Calculated properties

β-Si3N4 (space group P63/m), complex formed by a C substitutional on N and a H interstitial defect, N site with 3 Si ligands, mean bond length 1.73 Å, net spin moment 0 μB when the charge is +2 and 1 μB when it is +1, metastable geometry at charge +1 by HISS + one-dimensional multiphonon theory with HSE06 coupling (remark: one charge is never the lowest (negative U); the pair isn't bound at some charges; one vibration describes it poorly; other routes probably dominate; such values missed their lab check badly, and real capture can be far faster) -> direct non-radiative multiphonon capture cross-section for electrons at 300 K, defect initially in charge state +2 5.1e-22 cm²
α-Al2O3 (space group R-3c), Mg on Al's site, net spin 2 μB at charge +1 and 1 μB at charge 0 by HSE06 + one-dimensional multiphonon theory (remark: the carrier changes its orbital on the way; from an extrapolated curve; such values missed their lab check badly, and real capture can be far faster) -> hole trapping cross-section at 300 K, direct multiphonon mechanism, trap charge 0 before capture 4.4e-18 cm², hole trapping cross-section at 150 K, direct multiphonon mechanism, trap charge 0 before capture 1.3e-18 cm², hole trapping cross-section at 450 K, direct multiphonon mechanism, trap charge 0 before capture 1.3e-17 cm², nonradiative hole capture coefficient at 300 K, direct multiphonon emission, for a centre initially in charge state 0 3.5e-11 cm³/s, activation energy of the hole capture cross section near 300 K for charge state 0 0.07 eV
β-Ga2O3 (space group C2/m), C on O's site next to a vacancy of O, on the O site with 4 Ga neighbours at a mean 2.01 Å and the O site with 3 Ga neighbours at a mean 1.87 Å, net spin 0 μB at charge +2 and 1 μB at charge +1, in a metastable form at charge +1 by r2SCAN + one-dimensional multiphonon theory with HSE06 coupling (remark: one charge is never the lowest (negative U); one vibration describes it poorly; from an extrapolated curve; other routes probably dominate; such values missed their lab check badly, and real capture can be far faster) -> direct non-radiative multiphonon capture cross-section for electrons at 300 K, defect initially in charge state +2 1.6e-19 cm²
Si, complex formed by a substitutional In impurity and a substitutional Pt impurity, total spin moment of 0 μB in the +1 charge state and 1 μB in the 0 charge state by HSE06 + one-dimensional multiphonon theory (remark: the carrier changes its orbital on the way; from an extrapolated curve; other routes probably dominate; such values missed their lab check badly, and real capture can be far faster) -> direct non-radiative multiphonon capture cross-section for electrons at 300 K, defect initially in charge state +1 1.2e-23 cm², direct non-radiative multiphonon capture cross-section for electrons at 450 K, defect initially in charge state +1 3.6e-21 cm², electron trapping coefficient at 300 K via direct multiphonon emission, trap charge state +1 prior to capture 2.5e-16 cm³/s, thermal activation energy of σn near 300 K, electron capture at q = +1 0.40 eV
monoclinic indium gallium zinc oxide InGaZnO4 (space group P2/m), complex formed by an Al substitutional on Ga and a Li substitutional on Zn, ordered-cation model, N↑ − N↓ equivalent to 1 μB at q = 0 and 0 μB at q = -1 by DD-r2SCAN + one-dimensional multiphonon theory with HSE06 coupling (remark: the pair isn't bound at some charges; such values missed their lab check badly, and real capture can be far faster) -> direct non-radiative multiphonon capture cross-section for electrons at 300 K, defect initially in charge state 0 1.4e-21 cm²
aluminum nitride AlN, complex formed by a Hf substitutional on Al and a vacant N site, total spin moment of 2 μB in the 0 charge state and 1 μB in the -1 charge state by HISS + one-dimensional multiphonon theory with HSE06 coupling (remark: from an extrapolated curve; such values missed their lab check badly, and real capture can be far faster) -> direct non-radiative multiphonon capture cross-section for electrons at 300 K, defect initially in charge state 0 3.6e-20 cm²
monoclinic HfO2, complex formed by a Sn substitutional on Hf and a Ta substitutional on Hf, total spin moment of 1 μB in the -2 charge state and 2 μB in the -3 charge state by DD-r2SCAN + one-dimensional multiphonon theory with HSE06 coupling (remark: the pair isn't bound at some charges; depends on where the coupling is taken; such values missed their lab check badly, and real capture can be far faster) -> direct non-radiative multiphonon capture cross-section for electrons at 300 K, defect initially in charge state -2 8.9e-20 cm²
rutile SnO2, Mn substitutional on Sn, total spin moment of 3 μB in the 0 charge state and 4 μB in the -1 charge state by r2SCAN + one-dimensional multiphonon theory with HSE06 coupling (remark: one charge would lose its carrier to a band; other routes probably dominate; such values missed their lab check badly, and real capture can be far faster) -> hole trapping cross-section at 300 K, direct multiphonon mechanism, trap charge -1 before capture 7.6e-22 cm²
quartz (SiO2) (space group P3221), complex formed by a Mg substitutional on Si and a P substitutional on Si, total spin moment of 0 μB in the +1 charge state and 1 μB in the 0 charge state, with a metastable structure in the 0 charge state by DD-r2SCAN + one-dimensional multiphonon theory with HSE06 coupling (remark: it has rearranged away from the named sites; a lower electronic state was found; one vibration describes it poorly; such values missed their lab check badly, and real capture can be far faster) -> hole trapping cross-section at 300 K, direct multiphonon mechanism, trap charge 0 before capture 2.3e-24 cm²
gallium arsenide GaAs, complex formed by a S substitutional on As and a vacant Ga site, total spin moment of 2 μB in the 0 charge state and 1 μB in the -1 charge state by HSE06 + one-dimensional multiphonon theory (remark: the spin is unsure; from an extrapolated curve; near or past the s-wave limit, so it only shows fast capture; such values missed their lab check badly, and real capture can be far faster) -> hole trapping cross-section at 300 K, direct multiphonon mechanism, trap charge -1 before capture 2.4e-13 cm², hole trapping cross-section at 150 K, direct multiphonon mechanism, trap charge -1 before capture 4.8e-13 cm², hole trapping cross-section at 450 K, direct multiphonon mechanism, trap charge -1 before capture 1.5e-13 cm², nonradiative hole capture coefficient at 300 K, direct multiphonon emission, for a centre initially in charge state -1 3.6e-06 cm³/s, activation energy of the hole capture cross section near 300 K for charge state -1 -0.03 eV
ordered Hf0.5Zr0.5O2 (space group Pc), complex formed by an Y substitutional on Zr and a H interstitial defect, total spin moment of 0 μB in the 0 charge state and 1 μB in the -1 charge state by r2SCAN + one-dimensional multiphonon theory with HSE06 coupling (remark: one charge is never the lowest (negative U); one charge would lose its carrier to a band; from an extrapolated curve; such values missed their lab check badly, and real capture can be far faster) -> direct non-radiative multiphonon capture cross-section for electrons at 300 K, defect initially in charge state 0 1.7e-19 cm²
4H-SiC, complex formed by a Si-on-C antisite and a F interstitial defect, hexagonal C site, spin moment 1 μB in charge state 0 and 0 μB in charge state -1 by DD-r2SCAN + one-dimensional multiphonon theory with HSE06 coupling (remark: one charge is never the lowest (negative U); such values missed their lab check badly, and real capture can be far faster) -> direct non-radiative multiphonon capture cross-section for electrons at 300 K, defect initially in charge state 0 1.1e-21 cm²
rutile GeO2 (space group P42/mnm), vanadium (V, which isn't a vacancy) on Ge's site, net spin 1 μB at charge 0 and 2 μB at charge -1 by DD-r2SCAN + one-dimensional multiphonon theory with HSE06 coupling (remark: other routes probably dominate; such values missed their lab check badly, and real capture can be far faster) -> direct non-radiative multiphonon capture cross-section for electrons at 300 K, defect initially in charge state 0 9.9e-23 cm²
anatase TiO2, Mg substitutional on Ti, total spin moment of 1 μB in the -1 charge state and 0 μB in the -2 charge state by HISS + one-dimensional multiphonon theory with HSE06 coupling (remark: one charge is never the lowest (negative U); the carrier changes its orbital on the way; the host also self-traps holes; from an extrapolated curve; near or past the s-wave limit, so it only shows fast capture; such values missed their lab check badly, and real capture can be far faster) -> hole trapping cross-section at 300 K, direct multiphonon mechanism, trap charge -2 before capture 9.7e-14 cm²
wurtzite GaN (space group P63mc), Be on Ga's site next to a vacancy of N, net spin 1 μB at charge +1 and 0 μB at charge 0 by HSE06 + one-dimensional multiphonon theory (remark: one charge is never the lowest (negative U); other routes probably dominate; such values missed their lab check badly, and real capture can be far faster) -> direct non-radiative multiphonon capture cross-section for electrons at 300 K, defect initially in charge state +1 5.5e-18 cm², direct non-radiative multiphonon capture cross-section for electrons at 150 K, defect initially in charge state +1 3.9e-19 cm², direct non-radiative multiphonon capture cross-section for electrons at 450 K, defect initially in charge state +1 4.7e-17 cm², electron trapping coefficient at 300 K via direct multiphonon emission, trap charge state +1 prior to capture 1.4e-10 cm³/s, thermal activation energy of σn near 300 K, electron capture at q = +1 0.13 eV, hole trapping cross-section at 300 K, direct multiphonon mechanism, trap charge 0 before capture 8.2e-17 cm²
bixbyite In2O3 (space group Ia-3), Ag on In's site, on the In site with 6 O neighbours at a mean 2.19 Å, net spin 0 μB at charge 0 and 1 μB at charge -1 by HISS + one-dimensional multiphonon theory with HSE06 coupling (remark: depends on where the coupling is taken; such values missed their lab check badly, and real capture can be far faster) -> direct non-radiative multiphonon capture cross-section for electrons at 300 K, defect initially in charge state 0 5.2e-19 cm²